Simulation summary

We ran GGA-PBE on ordered Li₂Se₀.₅S₀.₅ (R-3m) (m/n superlattice, m = 1, n = 1) and found that its elastic Debye temperature is 457.4 K.
When ordered Ta₀.₅Nb₀.₅C (P4/mmm) is calculated with GGA-PBEsol, the elastic Debye temperature is 687.1 K.
We ran LDA on ordered InP₀.₇₅Sb₀.₂₅ (I-42m) and found that its elastic Debye temperature is 269.0 K.
When HfZrCN (P4/mmm) is calculated with r²SCAN, the elastic Debye temperature is 628.9 K.
We ran GGA-PBEsol on ordered Ge₀.₇₅Si₀.₂₅ (P3m1) (-3% isotropic strain within the (0001) plane) and found that its elastic Debye temperature is 391.3 K.
We ran GGA-PBEsol on the Ti-W-Cu-Al compound TiWCuAl (F-43m) and found that its elastic Debye temperature is 295.5 K.
When ZrMoN2 (P-6m2) is calculated with r²SCAN, the elastic Debye temperature is 627.7 K.
We ran GGA-PBEsol on HgCd₂S₃ (mercury cadmium sulfide) (P3m1) and found that its elastic Debye temperature is 197.5 K.
When zinc-blende germanium carbide (F-43m) is calculated with GFN1-xTB (tight binding), the elastic Debye temperature is 623.0 K.
We ran PET-OMat-S (machine-learned potential) on MgPb3Se4 (Pm-3m) and found that its elastic Debye temperature is 208.2 K.
We ran GGA-PBEsol on the Mg-In compound Mg₃In (P6₃/mmc) and found that its elastic Debye temperature is 235.2 K.
We ran GGA-PBEsol on disilicon dinitride oxide (Cmc2₁) (at 4 GPa) and found that its elastic Debye temperature is 816.7 K.